First-principles data

| crystal | space group | method | result |
|---|---|---|---|
| triclinic C24H20N2O6 | P-1 | r2SCAN+rVV10 shifted to the HSE06 gap | threshold energy for direct absorption of 1 per micrometer 3.36 eV; calculated excess of the optical onset over the energy gap 0.02 eV; threshold energy for direct absorption of 10 per micrometer 4.15 eV; α_direct at λ = 589 nm 0.00 per μm; η_max of an ideal 0.5 μm thick solar cell (direct transitions only) 1.0 % |
| tetragonal Mg5Rh2Ir | I4/mmm | r2SCAN | Rh 4d PDOS per atom integrated over occupied states 8.9; mean energy of the filled rhodium 4d states measured from the Fermi level -1.96 eV; Ir 5d PDOS per atom integrated over occupied states 8.7; mean energy of the filled iridium 5d states measured from the Fermi level -2.15 eV |
| Mg3Zn8In | P3m1 | r2SCAN | formation energy per atom -0.10 eV atom⁻¹ |
| rhombohedral NaZn4P3 | R-3m | r2SCAN | first-order pressure coefficient of the electronic gap -20.1 meV/GPa; calculated band gap volume deformation potential 1.08 eV; calculated direct band gap deformation potential ∂E_g,dir/∂ln V -0.09 eV; bulk modulus of elasticity 53.6 GPa |
| triclinic C15H10F2O | P-1 | r2SCAN+rVV10 | C11 21.3 GPa; C12 9.7 GPa; C13 10.8 GPa; C22 15.4 GPa; C23 4.5 GPa; C33 33.0 GPa |
| LaAuGe | P63/mmc | r2SCAN | bulk modulus 88 GPa |
| monoclinic Na2PaNpTe4 | P2/m | r2SCAN+rVV10 | first-neighbor distance r(Pa–Te) 3.13 Å; first-neighbor distance r(Np–Te) 3.16 Å; first-neighbor distance r(Na–Te) 3.20 Å |
| ScNiCu | Cmcm | r2SCAN | Drude plasma energy ħΩ_p 4.21 eV; square root of the mean-square Fermi velocity 3.81 ×10⁵ m/s; ρ_0λ product 11.4 ×10⁻¹⁶ Ω m²; ħω_p,min 3.71 eV; plasma frequency along the direction where it is highest 4.45 eV; figure of merit ρλ along the optimal transport axis 9.60 ×10⁻¹⁶ Ω m² |
| tetragonal YPdCuSn2 | I-4m2 | r2SCAN | electric field gradient V_zz at Sn 8.56 ×10²¹ V/m²; asymmetry parameter of the electric field gradient at Sn 0.27 |
| Y8Ge5Sb | I-4 | r2SCAN | formation energy per atom -1.03 eV atom⁻¹ |
| Ba2PtAu3Sn4 | P-4m2 | r2SCAN | reflectance (λ = 450 nm) 46 %; reflectance (λ = 550 nm) 56 %; reflectance (λ = 633 nm) 59 %; reflectance (λ = 650 nm) 59 % |
| HgGeF6 | R-3 | r2SCAN | formation energy per atom -2.28 eV atom⁻¹ |